- Zr6P2N in C2/m, (310) face, slab: large: learned potential, on a structure that it relaxed and DFT didn't hydrogen adsorption energy predicted by a machine-learning interatomic potential on a structure optimised by the potential rather than by DFT -1.39 eV, ML-potential ΔE_ads(OH) on the ML-relaxed, not DFT-relaxed, structure -2.522 eV, H adsorption energy minus OH adsorption energy from a machine-learned potential (geometry optimised with that potential, not DFT) 1.13 eV
- Fe4Ni5 in I4/mmm, (301) face, slab: large: learned potential, on a structure that it relaxed and DFT didn't hydrogen adsorption energy predicted by a machine-learning interatomic potential on a structure optimised by the potential rather than by DFT -0.56 eV, sulfur adsorption energy predicted by a machine-learning interatomic potential on a structure optimised by the potential rather than by DFT -2.02 eV, E_ads(H) − E_ads(S) from an MLIP (MLIP-relaxed structure, no DFT relaxation) 1.46 eV